{"compound": "cubic ZnCuYMg", "space_group": "F-43m, #216", "system": "lattice fixed to that of MgScCuZn", "method": "DFT-r2SCAN", "mean distance to the nearest neighbour [Å]": 2.788, "mean distance from the Y site to its 8 nearest neighbours [Å]": 2.788}
{"compound": "KNaLiVS4", "space_group": "I-4", "system": "on the lattice of KNaLiVSe4", "method": "DFT-r2SCAN", "mean distance to the nearest neighbour [Å]": 2.496, "mean distance from the S site to its 3 nearest neighbours [Å]": 2.587}